DFT results

GaInLi2Se4 (I-42m, tetragonal); SOGGA (remark: doubtful); static dielectric constant ε_0: 11.1
Ba2SbBr (R-3m, rhombohedral); DFT-PBEsol (remark: doubtful); static dielectric constant ε_0: 16.3